Simulation summary

| compound | space group | system | theory | remark | static dielectric constant κ |
|---|---|---|---|---|---|
| YSc$_2$InN$_4$ | I4/mmm, tetragonal | - | r2SCAN+D3(BJ) | doubtful | 87.3 |
| InAlPAs | Pmm2, orthorhombic | pressure: 2 GPa | PBE | doubtful | 12.9 |
| Sr$_2$HfSnO$_6$ | P4/m, tetragonal | - | PBE | - | 41.7 |
| Ba$_2$CuO$_2$Cl | R$\bar{3}$m, rhombohedral | - | PBEsol | - | 8.8 |